DFT results

aqueous cleavage of the Si-F bond of Si(OSiH3)3-F (a cluster model of fluorinated SiO2) by OH⁻, 3 additional explicit H₂O, etchant at 1 mol L⁻¹, associative reaction path
functional: ωB97M-V/SMD//B3LYP-D4
remark: this method missed its lab check
G_rel of the reactant complex (RC) at 25 °C, with the infinitely separated reactants set to zero: 32.7 kJ/mol
ΔG(INT) vs. separated reactants (adduct, 25 °C): -27.7 kJ/mol
Gibbs free energy of TS2 (Si–F bond cleavage) relative to the separated reactants at 25 °C: -21.1 kJ/mol
G_rel of the product complex (25 °C, reference: infinitely separated reactants): -31.3 kJ/mol

anatase TiO2 with 2 Ga for Ti and 2 Ta for Ti in 8 formula units, lowest arrangement found, stress-free, space group C2/m, the ideal anatase cell's axes a ≤ b, single domain at 0 K and fixed strain
functional: GGA-PBEsol
remark: the same calculation in r2SCAN+rVV10 missed its lab check
large-signal εr (E ∥ a, ±1 MV/cm): 39.2
ΔPa at E = 1 MV/cm: 3.38 μC cm⁻²
Wst (1 MV/cm, E ∥ a): 1.68 J/cm³

CF2 adsorption on AlN(0001) covered by NH2 on 0.75 and NH3 on 0.25 of the top Al atoms, coverage 1.00 per nm², reacted: CHF2 (with H from the surface, on N)
functional: r2SCAN+rVV10
remark: not checked against measurements; the slab has an unscreened polarization field; other products may be lower
reactive adsorption energy from the gas (negative if exothermic): -2.91 eV

a-HfO2 (6.7 OH/nm²), reaction O-H* + HfCp(NMe2)3 → O-Hf(C5H5)(NMe2)2* + HNMe2 (HfCp(NMe2)3 = (cyclopentadienyl)tris(dimethylamido)hafnium) at a full inhibitor layer of methanethiol (bound by MeSH + OH* → CH3S* + H2O; 3.3 per nm²), 1.19 nm² supercell, gas pressure 10 Pa
functional: transition-state theory on optB88-vdW//r2SCAN+rVV10
remark: not checked against measurements; a spectator ligand has slipped on or left its metal; one patch of a glass that a learned potential made; the top may be a constrained point on the way into the layer; with estimated vibrations
log10 of the net rate per site in s⁻¹ at 150 °C, ignoring competing reactions: -13.5
log10 of the net rate per site in s⁻¹ at 250 °C, ignoring competing reactions: -12.3
log10 of the net rate per site in s⁻¹ at 350 °C, ignoring competing reactions: -11.5

ordered InAs0.25P0.75 (space group P-43m), tin incorporated on the phosphorus sublattice (Sn_P), ordered alloy
functional: r2SCAN+rVV10 with HSE06 band edges
remark: this method missed its lab check on levels
zero-phonon line for electron capture in charge state 0: 0.63 eV

gaseous Ir(MeCp)(CO), name: carbonyl(methylcyclopentadienyl)iridium
functional: ωB97X-D3(BJ)
remark: a ground state's spin is unsure
vibrational zero-point energy: 3.283 eV

MoS2 (space group P63/mmc), 2H polytype
functional: r2SCAN+rVV10
Bader charge of S (on the site beside 3 Mo): -0.65 e
Bader charge of Mo (on the site beside 6 S): 1.29 e

interstitial H in a stack with an a-Al2O3 dielectric and W(110) top and bottom electrodes, at interface 1, 1.1 Å away from the last atomic plane of the electrode, 8.8×10¹³ cm⁻²
functional: LAK
remark: one site in one model; unstable Bader basins
number of electrons donated to the metal gate by the defect, Bader partitioning: -0.40
Bader charge on H: -0.53 e